Task: estimate the r2SCAN meta-GGA result for Hf2Ir2BiSb [Pm].
Answer: average net Bader charge per Hf atom 1.75 e, average net Bader charge per Ir atom -1.77 e, average net Bader charge per Bi atom -0.01 e and average net Bader charge per Sb atom 0.04 e

Q: What does r2SCAN+rVV10 give for Nb2NiTe5 [Cmcm]?
A: The PDOS(E_F) of nickel 3d orbitals per eV per atom of Ni is 0.27, the PDOS(E_F) of niobium 4d orbitals per eV per atom of Nb is 0.45, the PDOS(E_F) of tellurium 5s orbitals per eV per atom of Te is 0.005 and the PDOS(E_F) of tellurium 5p orbitals per eV per atom of Te is 0.14.

Q: What does r2SCAN shifted to the HSE06 gap give for GdH₃ (gadolinium(III) hydride) [P-3c1, #165]?
A: The n(E ⊥ c) at 589 nm is 2.97 and the real part of the refractive index for E ∥ c at 589 nm is 3.07.

Task: estimate the r2SCAN+rVV10 result for C₁₂H₁₅N₃O [P-1, #2].
Answer: 45 component of the elastic stiffness tensor in Voigt notation -1.8 GPa, 46 component of the elastic stiffness tensor in Voigt notation 3.6 GPa and 56 component of the elastic stiffness tensor in Voigt notation -0.9 GPa